First-principles data

Formula; Symmetry; System; Method; Remark; Result
single V atom on free-standing graphene with a six-atom vacancy (one ring removed) whose 6 edge atoms are substituted by N; -; where it lands; r2SCAN+rVV10; this method missed its lab check; distance from the sheet's mid-plane 0.00 Å
Hf(OiPr)4 adsorbed on amorphous SiO2 with 4.1 OH per nm²; -; coverage 0.34 per nm², reacted: split into HfC9H21O3 (on O) and C3H7O (on Si), 1 Hf-O bond opened; r2SCAN+rVV10; "this method missed its lab check; one small patch, and a learned potential made the glass; counts from the monomer, though the vapour can be largely dimers; the surface is metastable, as it has a lower form; other products may be lower"; reactive adsorption energy from the gas (negative if exothermic) -1.93 eV
gaseous As(OEt); -; name: ethoxoarsenic; ωB97M-V without VV10//ωB97X-D3(BJ); -; dipole moment 1.25 D
Pca2₁ Hf₀.₅Zr₀.₅O₂ with 6.25% Gd on cation sites and 3.12% F on anion sites; -; stress-free, one quasi-random Hf15Zr15Gd2O62F2 cell, uniform polarization reversal with oxygen crossing the cation planes, through Pbcm; HSE06 on r2SCAN+rVV10 geometries; not checked against measurements; switching barrier 169.7 meV per formula unit
gas-phase ion-pair formation e⁻ + AlH3(NEtMe2) → AlH3⁻ + NEtMe2⁺ + e⁻; -; -; PBE0-D3(BJ)//ωB97X-D3(BJ); not checked against measurements; thermochemical threshold energy at 0 K 8.29 eV
elemental silicon-I; -; Y at an interstitial site (Yᵢ), in its lowest form at each charge; r²SCAN; -; "relaxation volume (charge +3, Fermi level at the valence band top) 28.5 Å³; relaxation volume (charge +3, Fermi level at the conduction band bottom) 20.0 Å³; slope of the formation energy with tensile biaxial strain in the (001) plane (charge +3, Fermi level at the valence band top) -218 meV/%; slope of the formation energy with tensile strain under uniaxial stress along [110] (charge +3, Fermi level at the valence band top) -102 meV/%"
the aqueous half-reaction [MoO2(OH)(H2O)3]⁺ + H⁺ + e⁻ ⇌ [MoO(OH)2(H2O)3]⁺; -; -; ωB97M-V/SMD//B3LYP-D4 with no outer waters; "this method missed its lab check; the method's mean absolute error on like measurements is 0.49 V"; standard reduction potential vs SHE 0.38 V
wurtzite AlN with Mg on 16.7% of the cation sites and Ta on 8.33% of the cation sites; -; stress-free, one quasi-random Al36Mg8Ta4N48 cell; GGA-PBEsol; -; "static permittivity perpendicular to c (at fixed strain) 9.06; static permittivity along c (at fixed strain) 11.14"
dissociative electron attachment to gas-phase SnH₂(CO) yielding SnH(CO)⁻ + H; -; -; ωB97M-V//ωB97X-D3(BJ); not checked against measurements; thermochemical threshold energy at 0 K 1.45 eV
O vacancy with added H near the amorphous SiO₂/amorphous InGaZnO₄ interface (model 2); -; 1.2 Å into the amorphous InGaZnO4 from interface 1; HISS; "one site in one model; the passivant doesn't stay bonded at the defect; the defect moves or rebonds away from this site; an unsure charge correction; its depth differs with its charge; not checked against measurements"; binding energy (positive if bound) relative to a free H atom (Fermi level at the CBM of amorphous InGaZnO4) 3.12 eV
Hf₀.₅Zr₀.₅O₂:La,P (6.25 and 6.25 cat%, respectively) in the monoclinic P21/c phase; -; stress-free, one quasi-random Hf14Zr14La2P2O64 cell; r²SCAN; -; "mean static permittivity (at fixed strain) 22.1; lowest principal static permittivity (at fixed strain) 17.0; middle principal static permittivity (at fixed strain) 19.1; highest principal static permittivity (at fixed strain) 30.3"
the aqueous oxidation of the Si-Ge bond of SiH2(OH)-Ge(GeH3)3 (a cluster model of SiGe) by H2O2; -; 3 further explicit waters, etchant at 1 mol/L, multistep oxidation; r2SCAN-D4/SMD//B3LYP-D4; "this method missed its lab check; the change with temperature is unreliable; ωB97M-V's barriers for Ge and SiGe are far above those from measured etch rates"; log10 of the Eyring rate per bond in s⁻¹ (80 °C, 1 mol/L of etchant) 1.7
In₂O₃(111) (bixbyite, Ia-3, fluorinated surface, 3.4 F/nm²); -; ligand transfer F* + Si(CH3)3(NMe2) → NMe2* + SiF(CH3)3, which hands NMe2 to a top In atom (originally bonded to 3 O and 3 F), 1.78 nm² cell; r2SCAN+rVV10; "not checked against measurements; includes a rearrangement after desorption; the product has a lower form"; desorption energy of the gaseous product -0.13 eV
electron-induced loss of a singly charged hydrogen cation from gas-phase MoH₆ leaving neutral MoH₅ and 2 free electrons; -; -; CCSD(T)//ωB97X-D3(BJ); not checked against measurements; thermochemical threshold energy at 0 K 16.22 eV
surface step TiI₄* + Al* ⟶ TiI₃* + AlI* on Al₃Ti(110) terminated by Al; -; -; r2SCAN+rVV10//rev-vdW-DF2; "the same calculation in rev-vdW-DF2 missed its lab check; may include the slab's own magnetism"; activation barrier from the separately adsorbed reactants 0.36 eV
SiMe3Cl adsorbed on hydroxylated wurtzite ZnO(0001), with 5.6 bridging OH per nm²; -; coverage 0.92 per nm², intact; r2SCAN+rVV10; "the slab has an unscreened polarization field; at best metastable, as a reacted form is lower in r2SCAN+rVV10"; "net Bader charge on the adsorbate -0.03 e; vacuum level shift on adsorption 0.25 eV"
cubic IrAl; Pm3̄m, cubic; free-standing 1.06 nm thick (110) film, 5 atomic layers, with 7.9 F atoms/nm² adsorbed in an ordered layer on the top face; r²SCAN; -; "height of F above the film's highest atom 1.36 Å; shortest distance from adsorbed F to Al 1.76 Å"
gas-phase dissociative electron attachment e⁻ + SbHMe2 → SbMe2⁻ + H; -; -; B2GP-PLYP-D3(BJ)//ωB97X-D3(BJ); not checked against measurements; thermochemical threshold energy at 0 K 1.92 eV
gas-phase electron-impact dissociative ionization SnF₂(NH₂) + e⁻ → NH₂⁺ + SnF₂ + 2e⁻; -; -; B2GP-PLYP-D3(BJ)//ωB97X-D3(BJ); not checked against measurements; thermochemical threshold energy at 0 K 12.05 eV
amorphous Si2N2O; -; one Kr atom, at one cell's bottleneck, in a ring of 6 Si, 5 N and 1 O atoms, centred 1.72 Å from the nearest atom of the undisturbed glass, closest contact Kr to Si 2.35 Å, at the transition state; r2SCAN+rVV10; "a learned potential made the glass; bonds of the glass change"; "Bader charge of Kr -0.03 e; largest displacement of an atom of the glass 0.96 Å; strain energy of the glass 3.54 eV"
polar o-HfO₂ with 6.25% of the cations replaced by Mn and 3.12% of the O sites left vacant as compensation; -; stress-free, one quasi-random Hf30Mn2O62 cell, uniform polarization reversal with oxygen crossing the cation planes, through Pbcm; r2SCAN+rVV10; "this method missed its lab check; real films switch at far lower fields"; "intrinsic coercive field from the path's steepest slope (forward) 17.7 MV/cm; intrinsic coercive field from the path's steepest slope (backward) 17.7 MV/cm"
reaction Mo(Cp)* → Mo* + (Cp)* on Mo/N-terminated β-Mo2N(001); -; -; harmonic transition-state theory on r2SCAN+rVV10//rev-vdW-DF2; "the same calculation in rev-vdW-DF2 missed its lab check on barriers; no saddle, and the path may rise further"; "log10 of the forward rate constant in s⁻¹ (200 °C) 0.9; log10 of the forward rate constant in s⁻¹ (300 °C) 3.0; log10 of the forward rate constant in s⁻¹ (400 °C) 4.5; log10 of the backward rate constant in s⁻¹ (300 °C, per site at unit coverages) 11.8"
bare, unpassivated (110) NiAl; -; "Ti atom (in I3Ti; bonded to 3 I, and to Ni of the surface) of reacted TiI4 (split into I3Ti (on Ni) and I (on Al and Ni)), coverage 1.08 per nm²"; RPBE ΔSCF on r2SCAN+rVV10 geometries; "not checked against measurements; other products may be lower; less sure for a transition metal in a compound"; core-level Ti 2p3/2 binding-energy shift (relative to Ti bonded to 4 I in gaseous titanium tetraiodide, after adding the adsorbate-free surface's work function) -3.34 eV
nitrogen at the Σ9 (221)[11̄0] symmetric tilt grain boundary in fcc copper; -; one solute atom per 0.77 nm²; GGA-PBEsol; only its sign in r2SCAN was checked against measurements; Rice-Wang change in the work of separation per solute atom (negative if embrittling) (solute at its most stable site on either fracture surface) -0.36 eV